DFT results

LAK run on LiAgZnBr4 (space group I-4) (remark: doubtful: it includes the strain energy of another functional's geometry) finished: heat of formation = -1.27 eV atom⁻¹
GFN1-xTB (tight binding) run on Ge3Si2C (space group P3m1), +1% biaxial strain in the (10-10) plane, other dimensions held (remark: without LO-TO splitting) finished: top zone-centre optical mode = 692 cm-1
r2SCAN+D3(BJ)-ATM run on VTe2 (space group R3m) finished: DOS near E_F (about ±0.2 eV) = 0.172 states/eV per atom, ⟨v_F⟩ = 1.688 10⁵ m/s, near-E_F spin polarization = 78.40 %, maximum spin magnetic moment on a single atom = 1.276 μB
r2SCAN+SOC run on ZrTi2InB (space group P4/mmm) finished: heat of formation = -0.47 eV atom⁻¹